Within PBEsol, Ba2LuPO6 in Fm-3m is found to have a volume of 12.4 Å³ per atom.

Within r²SCAN+rVV10, Mg3SSe2 in Immm, orthorhombic (+2% biaxial strain in the (001) plane) is found to have a volume of 19.8 Å³ per atom.

Within BEEF-vdW, HgZn2CdSSe3 in Cm (+0.75% biaxial strain in the (001) plane) is found to have a volume of 26.6 Å³ per atom.

Within optB88-vdW, W2Mo2Ir3Pt in Cmm2, orthorhombic is found to have a volume of 15.2 Å³ per atom.

Within r2SCAN, CuGeP2 in I-42d is found to have a volume of 18.6 Å³ per atom.

Within r²SCAN+rVV10+SOC, SnWS4 in Cm, monoclinic is found to have a volume of 20.9 Å³ per atom.

SrMgZn2Ge2 in P-3m1, trigonal was studied in r²SCAN+rVV10, where its volume equals 20.5 Å³ per atom.

Within LAK, MoGeSi in P4/mmm, tetragonal is found to have a volume of 14.5 Å³ per atom.

Within vdW-DF2, tI16-B2CO (at 5 GPa) is found to have a volume of 6.6 Å³ per atom.

Within SevenNet-l3i5 (machine-learned potential), Rh2Cu3Al3 in P-62m, hexagonal is found to have a volume of 14.1 Å³ per atom.

Within LDA, Ag2CuSn in Pmmm is found to have a volume of 16.4 Å³ per atom.

Hf3Se2 in I4/mmm, tetragonal (+0.5% uniaxial strain along [110]) was studied in rVV10, where its volume equals 22.1 Å³ per atom.